| Compound | Symmetry | Method | E_f [eV atom⁻¹] | expt. |
|---|---|---|---|---|
| claudetite II (As2O3) | P21/c | r²SCAN+U | -1.35 | formation enthalpy -156.2 kcal/mol (claudetite, single crystal, 298 K) |
| Pb7Ni8SiI8O48 | P1, no. 1 | HSE06 | -0.73 | - |
| strontium zinc niobium oxide (Sr5ZnNb36O96) | C2, no. 5 | r2SCAN | -2.93 | - |
| palladium monotelluride | P4_2/m, no. 84 | r²SCAN+rVV10 | -0.30 | PdTe (P63/mmc): formation enthalpy -39 kJ/mol, or -0.2 eV/atom (298 K) |
| Ga10Ge2O19 | Pm, no. 6 | r2SCAN | -1.98 | - |
| barium yttrium oxide (Ba2Y2O5) | C2/m, no. 12 | r2SCAN | -3.35 | - |
| intermetallic ScHfRh2 | Fm-3m, no. 225 | r2SCAN | -0.99 | - |
| terbium copper germanide (Tb3Cu2Ge4) | C2/m, no. 12 | r2SCAN | -0.79 | - |
| L12 ZrPt3 | - | r2SCAN | -1.10 | ZrPt3 (P63/mmc): formation enthalpy -552 kJ/mol (298 K) |
| intermetallic Li2SrZn | R3m, no. 160 | rev-vdW-DF2 | -0.09 | - |
| intermetallic Zr6Cu7Zn16 | Fm-3m, no. 225 | r2SCAN | -0.28 | - |
| intermetallic NaBaCa | Imma, no. 74 | r²SCAN+rVV10 | 0.02 | - |
| DyZnPO | R-3m, no. 166 | HSE06 | -2.01 | - |
| tantalum gallium nitride (Ta3Ga2N) | P4_132, no. 213 | PBEsol | -0.63 | - |
| ordered Mg0.5Cd0.5Te | P-4m2, no. 115 | HSE06 | -0.82 | - |
| iron titanium oxide (Fe4Ti2O9) | P1, no. 1 | r²SCAN+U | -2.29 | - |
| cesium copper oxide (CsCuO) | Cmcm, no. 63 | r²SCAN+rVV10 | -1.09 | - |
| zinc selenide | - | r²SCAN+rVV10 | -0.83 | formation enthalpy -163 kJ/mol (298 K) |
| LaInO | P4/nmm | r²SCAN+rVV10 | -2.30 | - |
| zinc blende gallium nitride | F-43m, no. 216 | r²SCAN+rVV10 | -0.71 | GaN (P63mc): formation enthalpy -37.7 kcal/mol, or -0.817 eV/atom (standard heat of formation extracted from N2 equilibrium pressure curve, equilibrium N2 pressure) |
| CuGeAsSe | R3m, no. 160 | r²SCANh | -0.22 | - |
| tantalum molybdenum boride (TaMoB) | P4/mbm, no. 127 | r2SCAN | -0.50 | - |
| Cs16Ag7Nd8NiBr48 | I4/mmm, no. 139 | HSEsol | -1.75 | - |
| AgMgGaSe3 | C2221 | HSE06 | -0.85 | - |